Computed values

r²SCAN gives Pr2Ni2Sn (Immm) a plasma energy of 3.2 eV, a root mean square Fermi speed of 0.39 ×10⁶ m/s, a states of both spins at Fermi level of 0.57 per eV per atom, an electron phonon coupling lambda of 0.48, a transport electron phonon coupling of 0.50 and a phonon energy below which half of the transport coupling lies of 9.9 meV. r²SCAN gives L12 Ni3Ge a plasma energy of 1.9 eV, a root mean square Fermi speed of 0.16 ×10⁶ m/s, a states of both spins at Fermi level of 0.63 per eV per atom, an electron phonon coupling lambda of 0.12, a transport electron phonon coupling of 0.15 and a phonon energy below which half of the transport coupling lies of 20 meV. r²SCAN predicts that Sn5Te6 (R-3m) has a plasma energy (a) of 2.7 eV and a plasma energy (c) of 2.1 eV. r²SCAN predicts that Sc5GeS5 (C2/m) has a plasma energy of 3.0 eV, a root mean square Fermi speed of 0.56 ×10⁶ m/s, a states of both spins at Fermi level of 0.21 per eV per atom, an electron phonon coupling lambda of 0.18, a transport electron phonon coupling of 0.21 and a phonon energy below which half of the transport coupling lies of 30 meV.